{"formula": "amorphous HfO2 with a surface OH density of 6.7 nm⁻²", "case": "Ga atom (bonded to 3 C, and to O of the surface) of intact adsorbed GaEt3, surface coverage 0.84 nm⁻²", "xc": "PBEsol ΔSCF on r2SCAN+rVV10 geometries", "remark": "its lab check passed, but had no case like this; one small patch, and a learned potential made the glass; its calibration, in a metal, may not carry over", "Ga 2p3/2 core-level binding energy (CLBE, from the surface's pre-adsorption vacuum level, aligned to one measured peak) [eV]": 1120.17}
{"formula": "amorphous InGaZnO4 with 6.9 OH per nm²", "case": "surface Ga atom (bonded to 4 O, and to Cl of the adsorbate; 2.0 Å below the adsorbate-free surface's top heavy atom) beside reacted SiCl4 (split into Cl3Si (on O) and Cl (on Ga)), coverage 0.86 per nm²", "xc": "r2SCAN ΔSCF on r2SCAN+rVV10 geometries", "remark": "its lab check passed, but had no case like this; one small patch, and a learned potential made the glass; the surface is metastable, as it has a lower form; its calibration, in a metal, may not carry over; other products may be lower", "Ga 2p3/2 core-level binding energy (CLBE, from the surface's pre-adsorption vacuum level, aligned to one measured peak) [eV]": 1121.97}
{"formula": "bare Ru(0001)", "case": "Ga atom (bonded to 3 C, and to 3 Ru of the surface) of intact adsorbed GaMe3, coverage 0.99 per nm²", "xc": "RPBE ΔSCF on r2SCAN+rVV10 geometries", "remark": "its lab check passed, but had no case like this; its calibration, in a metal, may not carry over; at best metastable, as a reacted form is lower", "binding energy of the Ga 2p3/2 photoemission line (zero at the Fermi level, calibrated using one measured line) [eV]": 1116.15}
{"formula": "uncovered (111) face of iridium", "case": "Ga atom (in Cl2Ga; bonded to 2 Cl, and to 2 Ir of the surface) of reacted GaCl3 (split into Cl2Ga (on Ir) and Cl (on Ir)), surface coverage 0.98 nm⁻²", "xc": "r2SCAN ΔSCF on r2SCAN+rVV10 geometries", "remark": "its lab check passed, but had no case like this; its calibration, in a metal, may not carry over; other products may be lower", "binding energy of the Ga 2p3/2 photoemission line (zero at the Fermi level, calibrated using one measured line) [eV]": 1116.51}
{"formula": "bare, unpassivated (110) GaAs", "case": "surface Ga atom (bonded to 3 As, and to O of the adsorbate; 0.5 Å below the adsorbate-free surface's top heavy atom) beside intact adsorbed acetic acid, surface coverage 0.74 nm⁻²", "xc": "PBEsol ΔSCF on r2SCAN+rVV10 geometries", "remark": "its lab check passed, but had no case like this; its calibration, in a metal, may not carry over", "Ga 2p3/2 core-level binding energy (CLBE, from the surface's pre-adsorption vacuum level, aligned to one measured peak) [eV]": 1121.83}
{"formula": "Si(100)-(2×1), with one Cl on each dimer atom", "case": "Ga atom (in C2H6Ga; bonded to 2 C, and to Cl of the surface) of reacted GaMe3 (split into C2H6ClGa (with Cl from the slab, with no bond to the surface) and CH3 (on Si)), coverage 0.85 per nm²", "xc": "HSE06 ΔSCF on r2SCAN+rVV10 geometries", "remark": "its lab check passed, but had no case like this; its calibration, in a metal, may not carry over; other products may be lower", "Ga 2p3/2 core-level binding energy (CLBE, from the surface's pre-adsorption vacuum level, aligned to one measured peak) [eV]": 1123.25}
{"formula": "hydroxylated α-Al2O3(0001), with 15.3 bridging OH per nm²", "case": "Ga atom (bonded to 3 C, and to O of the surface) of intact adsorbed GaEt3, coverage 0.73 per nm²", "xc": "r2SCAN ΔSCF on r2SCAN+rVV10 geometries", "remark": "its lab check passed, but had no case like this; its calibration, in a metal, may not carry over", "Ga 2p3/2 core-level binding energy (CLBE, from the surface's pre-adsorption vacuum level, aligned to one measured peak) [eV]": 1120.68}
{"formula": "gaseous gallium triiodide (GaI3)", "case": "Ga atom (bonded to 3 I), one molecule in free space", "xc": "RPBE ΔSCF on r2SCAN+rVV10 geometries", "remark": "its lab check passed, but lacked some of these elements; its calibration, in a metal, may not carry over", "Ga 2p3/2 binding energy (referenced to the vacuum level, calibrated to one measured line) [eV]": 1124.86}
{"formula": "bare, unpassivated (100) MgO", "case": "Ga atom (bonded to 3 C, and to O of the surface) of intact adsorbed GaMe3, surface coverage 0.71 nm⁻²", "xc": "r2SCAN ΔSCF on r2SCAN+rVV10 geometries", "remark": "its lab check passed, but had no case like this; its calibration, in a metal, may not carry over", "Ga 2p3/2 core-level binding energy (CLBE, from the surface's pre-adsorption vacuum level, aligned to one measured peak) [eV]": 1120.94}
{"formula": "bare, unpassivated (110) RuAl", "case": "Ga atom (in ClGa; bonded to Cl, and to 2 Ru of the surface) of reacted GaCl3 (split into ClGa (on Ru) and 2 × Cl (on Al and Ru)), surface coverage 1.00 nm⁻²", "xc": "PBEsol ΔSCF on r2SCAN+rVV10 geometries", "remark": "its lab check passed, but had no case like this; its calibration, in a metal, may not carry over; other products may be lower", "binding energy of the Ga 2p3/2 photoemission line (zero at the Fermi level, calibrated using one measured line) [eV]": 1116.43}
{"formula": "bare, unpassivated (10-10) GaN", "case": "surface Ga atom (bonded to 3 N, and to N of the adsorbate; level with the adsorbate-free surface's top heavy atom; Ga-N 1.92 to 1.95 Å, Ga-adsorbate N 2.02 Å; one of 2 alike) beside the adsorbed product of the step Hf(NMe2)4 → Hf(NMe2)3* + NMe2*, surface coverage 1.01 nm⁻²", "xc": "PBEsol ΔSCF on r2SCAN+rVV10 geometries", "remark": "its lab check passed, but had no case like this; its calibration, in a metal, may not carry over; the product may have lower forms", "Ga 2p3/2 core-level binding energy (CLBE, from the surface's pre-adsorption vacuum level, aligned to one measured peak) [eV]": 1121.95}
{"formula": "gaseous methylgallium (GaMe)", "case": "Ga atom (bonded to C), isolated molecule", "xc": "HSE06 ΔSCF on r2SCAN+rVV10 geometries", "remark": "its lab check passed, but lacked some of these elements; its calibration, in a metal, may not carry over", "Ga 2p3/2 binding energy (referenced to the vacuum level, calibrated to one measured line) [eV]": 1124.32}
{"formula": "amorphous SiO2 with 4.1 OH per nm²", "case": "Ga atom (in C2H5Ga; bonded to C, and to 2 O of the surface) of the adsorbed product of the step O-H* + O-GaEt2* → (O)2GaEt* + C2H6 (earlier: GaEt3 binds at O-H and loses Et as C2H6), coverage 0.69 per nm²", "xc": "PBEsol ΔSCF on r2SCAN+rVV10 geometries", "remark": "its lab check passed, but had no case like this; one small patch, and a learned potential made the glass; the surface is metastable, as it has a lower form; its calibration, in a metal, may not carry over; the product may have lower forms", "Ga 2p3/2 core-level binding energy (CLBE, from the surface's pre-adsorption vacuum level, aligned to one measured peak) [eV]": 1124.14}
{"formula": "hydroxylated (0001) surface of wurtzite ZnO with 5.6 bridging OH groups per nm²", "case": "Ga atom (in C4H10Ga; bonded to 2 C, and to 2 O of the surface) of the adsorbed product of the step O-H* + GaEt3 → O-GaEt2* + C2H6, surface coverage 0.92 nm⁻²", "xc": "HSE06 ΔSCF on r2SCAN+rVV10 geometries", "remark": "its lab check passed, but had no case like this; the slab has an unscreened polarization field; the slab's own field lowers the top's lines by roughly 0.2 eV against the substrate's; its calibration, in a metal, may not carry over; the product may have lower forms", "Ga 2p3/2 core-level binding energy (CLBE, from the surface's pre-adsorption vacuum level, aligned to one measured peak) [eV]": 1119.62}